r2SCAN+U run on KFeF3 (Cmmm) finished: single-crystal elastic constant C11 = 127 GPa, single-crystal elastic constant C12 = 66.2 GPa, single-crystal elastic constant C13 = 41.1 GPa, single-crystal elastic constant C22 = 133 GPa, single-crystal elastic constant C23 = 43.2 GPa, single-crystal elastic constant C33 = 140 GPa
r2SCAN+rVV10 run on AuCa2Sb (Fm-3m, No. 225) finished: single-crystal elastic constant C11 = 108 GPa, single-crystal elastic constant C12 = 22.9 GPa, single-crystal elastic constant C44 = 24.8 GPa
r2SCAN+rVV10 run on AsGe2Te4 (C2/m, No. 12) finished: single-crystal elastic constant C11 = 65.8 GPa, single-crystal elastic constant C12 = 33.6 GPa, single-crystal elastic constant C13 = 32.4 GPa, single-crystal elastic constant C22 = 75.5 GPa, single-crystal elastic constant C23 = 30.6 GPa, single-crystal elastic constant C33 = 67.2 GPa
r2SCAN+U run on chromium(III) arsenate (CrAsO4) (I4_1md, No. 109) finished: single-crystal elastic constant C11 = 477 GPa, single-crystal elastic constant C12 = -1.0 GPa, single-crystal elastic constant C13 = 137 GPa, single-crystal elastic constant C33 = 558 GPa, single-crystal elastic constant C44 = 142 GPa, single-crystal elastic constant C66 = 36.6 GPa
r2SCAN run on Co4BP3 (Pm) finished: single-crystal elastic constant C44 = 157 GPa, single-crystal elastic constant C55 = 157 GPa, single-crystal elastic constant C66 = 134 GPa, single-crystal elastic constant C15 = 9.2 GPa, single-crystal elastic constant C25 = 2.2 GPa, single-crystal elastic constant C35 = -2.8 GPa
r2SCAN run on Al4GeRh (I4_1/amd, No. 141) finished: single-crystal elastic constant C11 = 150 GPa, single-crystal elastic constant C12 = 83.5 GPa, single-crystal elastic constant C13 = 74.7 GPa, single-crystal elastic constant C33 = 180 GPa, single-crystal elastic constant C44 = 63.5 GPa, single-crystal elastic constant C66 = 71.4 GPa
r2SCAN run on K2O6Si2Zn (C222_1, No. 20) finished: single-crystal elastic constant C11 = 58.9 GPa, single-crystal elastic constant C12 = 35.9 GPa, single-crystal elastic constant C13 = 38.9 GPa, single-crystal elastic constant C22 = 111 GPa, single-crystal elastic constant C23 = 39.2 GPa, single-crystal elastic constant C33 = 151 GPa
r2SCAN run on YIr6B5 (C2/m) finished: single-crystal elastic constant C11 = 323 GPa, single-crystal elastic constant C12 = 183 GPa, single-crystal elastic constant C13 = 196 GPa, single-crystal elastic constant C22 = 410 GPa, single-crystal elastic constant C23 = 108 GPa, single-crystal elastic constant C33 = 462 GPa